compound  symmetry  case  functional  remark  density of states within about 0.2 eV of the Fermi level [states/eV per atom]
hcp Au  #194  (0001) slab, film thickness 7.3 Å  DFT-r2SCAN  doubtful  0.291
rutile OsO2  -  (001) slab, film thickness 11.2 Å  PW91  -  0.413
Ti2NbN3 (titanium niobium nitride)  #71  (010) slab, film thickness 6.5 Å  DFT (LDA)  -  0.436
LaPd2Ge2 (lanthanum palladium germanide)  #139  (100) slab, film thickness 8.8 Å  DFT-PBE  -  0.646